## Sr3As2P (P-62m)
DFT-r2SCAN results
density: 4.084 g/cm³
mean distance to the nearest neighbour: 2.792 Å
lattice constant a: 8.218 Å
lattice constant c: 6.169 Å
mean distance from Sr to its 6 nearest neighbours: 3.166 Å

## Hf3Ir6Zn2Ga (Immm)
DFT-r2SCAN results
remark: without LO-TO splitting
highest zone-center phonon: 190 cm-1